Simulation summary

Calculations on interstitial O in α-Al2O3 (space group R-3c) (charge -2, atom: Al with 6 O at 1.78 to 2.09 Å, 3.9 Å from the defect) with PBEsol ΔSCF on r²SCAN geometries (remark: such values missed their lab check, which had only other elements) yield an Al 2p binding energy shift with respect to the pristine bulk of -0.89 eV.